{"compound": "orthorhombic Fe5RuPd4", "space_group": "No. 65", "system": "-3% isotropic strain within the (100) plane", "method": "v2-sregTM", "magnetic moment [μB per atom]": 1.54}
{"compound": "tetragonal Rb5AgO2Se", "space_group": "No. 123", "method": "MACE-MPA-0 (machine-learned potential)", "shear modulus (Hill average) [GPa]": 9.54, "Young's modulus (Hill average) [GPa]": 24.83, "elastic constant C11 [GPa]": 38.71, "elastic constant C12 [GPa]": 5.96, "elastic constant C13 [GPa]": 12.26, "elastic constant C33 [GPa]": 53.86}
{"compound": "orthorhombic Ti4Au", "space_group": "No. 69", "method": "PET-OMat-S (machine-learned potential)", "bulk modulus [GPa]": 110}
{"compound": "tetragonal Ni3AlS4", "space_group": "No. 121", "method": "DFT (PBEsol)", "volume [Å³ per atom]": 16.2}
{"compound": "monoclinic Ba3Zn2Sn2Pb2", "space_group": "No. 8", "method": "BEEF-vdW", "density of states within about 0.2 eV of the Fermi level [states/eV per atom]": 0.282}
{"compound": "tetragonal LaCoSn", "space_group": "No. 129", "method": "r2SCAN meta-GGA", "calculated band gap [eV]": 0.00}
{"compound": "Zr2FeIr", "space_group": "P4/mmm", "system": "spins 120° spiral", "method": "DFT (PBEsol)", "density of states within about 0.4 eV of the Fermi level [states/eV per atom]": 0.750, "largest spin moment on one atom [μB]": 1.126}
{"compound": "rhombohedral RbCuF6", "space_group": "No. 148", "method": "DFT-LDA", "calculated band gap [eV]": 0.58}